pyrochlore Y2Ge2O7 in Fd-3m, (211) surface by G0W0@r²SCAN, with the vacuum from r²SCAN (remark: a learned potential puts a cut that couldn't be used 0.36 J/m² lower) -> EA (G0W0, most stable surface) 2.37 eV, G0W0 ionization potential of the most stable surface 8.20 eV
Cd2P2O7 in P-1, (011) surface by G0W0@r²SCAN, with the vacuum from r²SCAN -> EA (G0W0, most stable surface) 3.61 eV, G0W0 ionization potential of the most stable surface 9.38 eV
Ca2PbSi3O9 in P-1, (001) surface by G0W0@r²SCAN, with the vacuum from r²SCAN -> EA (G0W0, most stable surface) 1.18 eV, G0W0 ionization potential of the most stable surface 8.26 eV
YSc3O6 in Ia-3, (111) surface by G0W0@r²SCAN, with the vacuum from r²SCAN -> EA (G0W0, most stable surface) 1.36 eV, G0W0 ionization potential of the most stable surface 7.60 eV